First-principles data

RuRb4H6 (R-3c) / DFT-r2SCAN / 4p orbital population per Rb atom (occupied states): 6.0 / centre of gravity of the occupied Rb 4p states with respect to the top of the valence band: -12.41 eV / 4d orbital population per Ru atom (occupied states): 7.7 / centre of gravity of the occupied Ru 4d states with respect to the top of the valence band: -0.92 eV / 1s orbital population per H atom (occupied states): 1.4 / centre of gravity of the occupied H 1s states with respect to the top of the valence band: -3.04 eV
GaInCaF6 (P312) / DFT-r2SCAN / magnitude of the In quadrupole coupling constant: 24.0 MHz / highest zero-field quadrupole resonance frequency of the In nuclei: 4.00 MHz / principal EFG component V_zz at the Ga site: 0.74 ×10²¹ V/m² / EFG asymmetry parameter η at the Ga site: 0.00 / magnitude of the Ga quadrupole coupling constant: 3.06 MHz / highest zero-field quadrupole resonance frequency of the Ga nuclei: 1.53 MHz
TiMn2BaSi2O10 (P21/m) / r2SCAN+U shifted to the HSE06 gap / refractive index n for 589 nm light polarised normal to (001): 1.93 / index of refraction along a at a wavelength of 589 nm: 2.33 / index of refraction for b-polarized light (589 nm): 2.70
Pb3BaBr4F4 (P4mm) / DFT-r2SCAN / average net Bader charge per Ba atom: 1.63 e / average net Bader charge per Pb atom: 1.46 e / average net Bader charge per Br atom: -0.69 e / average net Bader charge per F atom: -0.82 e
TiMnSr3O7 (I4mm) / r2SCAN+SOC / anisotropy constant K: 0.023 MJ/m³ / E_MCA: 0.022 meV per magnetic atom
Ni2ScLaP2 (P-3m1) / DFT-r2SCAN / bulk modulus B: 128 GPa
Hf2ZrB6 (P6/mmm) / DFT-r2SCAN / cell volume per atom: 10.0 Å³/atom
La4NiIr2 (C2/m), 193Ir Mössbauer spectrum / DFT-r2SCAN / Ir Mössbauer isomer shift with respect to iridium metal: 3.19 mm/s
W8Ru (I4/mmm) / DFT-r2SCAN / wavelength of the dip in R(λ): 580 nm / reflectance at the dip minimum: 52 %
InAu2Ca (Fm-3m), gold-197 Mössbauer spectra / DFT-r2SCAN / quadrupole splitting (QS) at the Au site: 0.00 mm/s
SrSbSe3 (P212121) / r2SCAN+rVV10 / cell volume per atom: 27.5 Å³/atom
Ba4N2F (R-3m) / r2SCAN+rVV10 / bare plasma frequency ω_pl: 1.73 eV / root mean square (RMS) electron velocity on the Fermi surface: 3.00 ×10⁵ m/s / electrical resistivity times electron MFP: 52.4 ×10⁻¹⁶ Ω m² / minimum plasma frequency: 0.64 eV / maximum plasma frequency: 2.07 eV / ρλ product along the best axis: 37.5 ×10⁻¹⁶ Ω m²
GaPtNb (P-6m2) / DFT-r2SCAN / ρλ along the worst axis: 19.4 ×10⁻¹⁶ Ω m²
InPt9V2 (P4/mmm) / DFT-r2SCAN / shear modulus: 93.5 GPa / elastic modulus: 248 GPa / Poisson ratio (ν): 0.33 / density ρ: 17.9 g/cm^3 / bulk modulus: 240 GPa / universal anisotropy: 0.19
MoNb4Si3 (I4/mcm) / DFT-r2SCAN / Fermi-level density of states: 0.61 per eV per atom
Nd3Pt4 (R-3) / DFT-r2SCAN (remark: 4f levels left out) / calculated band gap including spin-orbit coupling: 0.00 eV